Simulation summary

Calculations on the band of the C-C stretch of CH3 bonded to C (mixed with the N-C stretch of CH3 bonded to N; the higher in wavenumber of 2 such; 2 modes per cell) at the reacting site before the step O-H* + (O)2Hf(NEtMe)2* → (O)3Hf(NEtMe)* + HNEtMe (earlier: Hf(NEtMe)4 binds at O-H and loses NEtMe as HNEtMe, then the grafted group loses NEtMe as HNEtMe to another O-H) on a-SiO2 surface at a coverage of 4.1 OH/nm² (1.5 nm² cell) with DFT-PBEsol (remark: not checked against measurements; one small patch, and a learned potential made the glass; rough, from few k-points) yield an infrared band strength per cell, summed over the two in-plane axes of 2.0 km/mol. With RPBE//r²SCAN+rVV10, we obtain for the reaction OH(surface) + 1/2 Br2(g) → Br(surface) + 1/2 O2(g) + 1/2 H2(g) on hydroxylated tetragonal SrTiO3(001) surface with SrO termination in reconstructed form, carrying OH that bridge two Sr and lattice OH, after 1.7 OH per nm² were exchanged for Br (1.21 nm² cell) (remark: not checked against measurements) a coverage-averaged reaction energy, 0 → this coverage of 0.78 eV. With RPBE on r²SCAN geometries, we obtain for a titanium interstitial defect in dinickel silicide (space group Pnma, #62) (remark: not checked against measurements; it pushes an atom of Ni off its site) a solution energy of Ti relative to bulk Ti of 2.49 eV. With DD-RSH-CAM, we obtain for a bismuth-for-sulfur substitution in zinc blende cadmium sulfide (remark: a further charge may be stable; this method missed its lab check) a highest stable charge q of 5 e and a lowest stable net charge of -1 e. With DFT-r2SCAN, we obtain for an O atom (bonded to 3 Ga; 2.23 Å from the defect) at interstitial H (charge +1; as a hydroxyl; nearest metals Ga at 2.4 Å, Ga at 2.4 Å, Zn at 2.4 Å, Ga at 2.8 Å and Zn at 3.1 Å) in amorphous phase of In-Ga-Zn-O with 1:4:1 cation stoichiometry (remark: not checked against measurements; a learned potential made the glass; without the cell's charged background, about 0.2 eV higher per unit of positive charge; with the core hole its sign may differ) an initial-state O 1s binding energy relative to the average for oxygen in the defect-free film of 0.07 eV and an initial-state O 1s core-level shift (CLS) from the same atom's binding energy in the pristine structure of 0.20 eV. Calculations on the ligand transfer F* + Ga(CH3)3 → CH3* + GaF(CH3)2, which hands CH3 to a top Sn atom (originally bonded to 6 F) on SnF4 (001) surface (1.65 nm² cell) with rev-vdW-DF2//r²SCAN+rVV10 (remark: not checked against measurements) yield a ΔE_min of the bound states found relative to the separated reactants of -2.45 eV and a reaction energy from the most strongly bound state found to the separated products of 1.11 eV. Calculations on O on F's site in CaF2 (space group Fm-3m) (charge -1, Td symmetry, local vibrational mode: the only one, 3-fold degenerate) with HSE06 at r²SCAN's lattice yield a harmonic vibrational frequency of 485 cm⁻¹. Calculations on niobium replacing one molybdenum atom 1.7 Å beneath the silicon-terminated (10-11) face of hexagonal MoSi2 with RPBE on rescaled rev-vdW-DF2 geometries (remark: the same calculation in rev-vdW-DF2 missed its lab check on pure metals) yield a formation energy of substitutional Nb on the Mo site (referenced to the elemental solids) of -0.31 eV and a ΔE_seg (this site minus the equivalent site at 4.6 Å depth) of -0.16 eV. With LAK on r²SCAN geometries, we obtain for an O atom (bonded to 1 In, 1 Ga and 1 Zn; 3.79 Å from the defect) at an O vacancy with one H 3.4 Å away (charge -1; as H on metal; the missing O was bonded to 2 In, 1 Ga and 1 Zn; the metals nearest to the vacant site are In at 1.5 Å, In at 1.8 Å, In at 2.6 Å, In at 2.8 Å and Ga at 3.4 Å) in amorphous phase of In-Ga-Zn-O with 2:3:1 cation stoichiometry (remark: such values missed their lab check; a learned potential made the glass; metals trap two of the electrons, and in HSE06 such forms are almost never as stable as charge +1) a ¹⁷O NMR quadrupolar coupling parameter C_Q of -4.40 MHz. With DFT-HSE06, we obtain for an As dangling bond (backed by two Ga and one As) with Se in place of the As near the interface of Al2O3 on As-terminated GaAs(001) (1.2 Å into the GaAs from interface 2, the lower As-terminated (001) face of GaAs against Al2O3) (remark: one site in one model; shallow levels aren't counted) a thermodynamically stable charge state for EF at the GaAs valence band maximum of 0.00 e and a thermodynamically stable charge state at EF = E_CBM in GaAs of -2 e. With LC-ωPBE-D3(BJ)/SMD//B3LYP-D4, we obtain for the aqueous cleavage of the Si-As bond of SiH2(OH)-AsH2 (a cluster model of arsenic-doped silicon) by acid hydrolysis with H3O⁺ (3 further explicit waters, etchant at 1 mol/L, associative path) (remark: this method missed its lab check; the vibrations don't confirm a saddle; probably too high, as the hydronium must stay beside the bond) a Gibbs free energy change from the isolated reactants to the third transition state (coupled Si-As cleavage and H transfer) at 25 °C of 40.6 kJ mol⁻¹. Calculations on the elementary step AlH(CH3)2* → Al(CH3)2* + H* on IrAl(110) (Al/Ir termination, F precoverage 9.8 nm⁻²) (1.02 nm² cell) with harmonic transition-state theory on RPBE//rev-vdW-DF2 (remark: the layer has a lower arrangement that the search missed; the saddle has no imaginary mode on a rigid slab; the surface itself rearranges; the layer rearranges into a higher form than its reference, and a lower one may exist; the search may have missed a lower arrangement of the layer; may include a further rebuilding of the surface) yield a base-10 logarithm of the reaction probability per incident gas molecule at 300 °C, if not blocked by the layer of 0.0.